{"formula": "AgCuIn₂Te₄", "sg": "No. 121", "xc": "r2SCAN+rVV10", "formation energy from the elements [eV per atom]": -0.32}
{"formula": "AsBBaF₁₀", "sg": "No. 62", "xc": "DFT-r2SCAN", "formation energy from the elements [eV per atom]": -3.08}
{"formula": "FeGd₃O₆", "sg": "No. 36", "xc": "r2SCAN+U", "formation energy from the elements [eV per atom]": -3.30}
{"formula": "AgSbSnY", "sg": "No. 129", "xc": "DFT-r2SCAN", "formation energy from the elements [eV per atom]": -0.60}
{"formula": "O₁₉Os₄Sr₇", "sg": "No. 12", "xc": "DFT-r2SCAN", "formation energy from the elements [eV per atom]": -2.21}
{"formula": "ordered Mg₀.₈Cd₀.₂Te", "sg": "No. 156", "xc": "DFT-r2SCAN", "formation energy from the elements [eV per atom]": -0.96}
{"formula": "CuGeInS₄", "sg": "No. 82", "xc": "HSE06+D3", "formation energy from the elements [eV per atom]": -0.53}
{"formula": "AsIn₇S₄₈Sb₂₄", "sg": "No. 8", "xc": "HSE06+D3", "formation energy from the elements [eV per atom]": -0.28}
{"formula": "In8Ga7Al16RuO48", "sg": "C2", "xc": "DFT-r2SCAN", "formation energy from the elements [eV per atom]": -2.48}
{"formula": "As₄HgMgSi₂", "sg": "No. 82", "xc": "r2SCANh", "formation energy from the elements [eV per atom]": -0.25}
{"formula": "Sr5Ge3", "sg": "I4/mcm", "xc": "DFT-r2SCAN", "formation energy from the elements [eV per atom]": -0.66}
{"formula": "LuY17Bi6O36", "sg": "P1", "xc": "r2SCANh", "formation energy from the elements [eV per atom]": -3.14}
{"formula": "CuErPbSe₃", "sg": "No. 62", "xc": "DFT-r2SCAN", "formation energy from the elements [eV per atom]": -1.18}
{"formula": "BCoTa", "sg": "No. 59", "xc": "r2SCAN+rVV10", "formation energy from the elements [eV per atom]": -0.62}
{"formula": "BiIn2Te3", "sg": "Immm", "xc": "DFT-r2SCAN", "formation energy from the elements [eV per atom]": -0.31}
{"formula": "AlGa₂N₃", "sg": "No. 36", "xc": "DFT-r2SCAN", "formation energy from the elements [eV per atom]": -0.98}